With HISS, we obtain for Mg on Si's site next to interstitial C in 4H-SiC (P63mc) (on the quasi-cubic site of Si, net spin 0 μB at charge +2 and 1 μB at charge +1, in a metastable form at charge +1) (remark: the same atoms are lower as another defect; such values missed their lab check) a free-to-bound emission linewidth at 0 K (electron capture in charge state +2) of 0.39 eV and a 0 K emission peak width (FWHM) for capture of a VBM hole by the +1 charge state of 0.43 eV.
Calculations on C(O) in A-type lanthana (N↑ − N↓ equivalent to 0 μB at q = +6 and 1 μB at q = +5, higher-lying local minimum at q = +5) with r2SCAN (remark: it has rearranged away from the named sites; one charge is never the lowest (negative U); an unsure charge correction; one vibration describes it poorly; the host also self-traps holes; such values missed their lab check) yield a 0 K emission peak width (FWHM) for capture of a VBM hole by the +5 charge state of 0.37 eV.
With r2SCAN, we obtain for a nearest-neighbor V(O)–Mg(Hf) pair in monoclinic hafnia (O site, CN = 3 (Hf), d_avg = 2.08 Å, M = 1 μB (q = -1), 0 μB (q = -2), metastable at q = -2) (remark: the host also self-traps holes; such values missed their lab check) a 0 K emission peak width (FWHM) for capture of a VBM hole by the -2 charge state of 0.49 eV.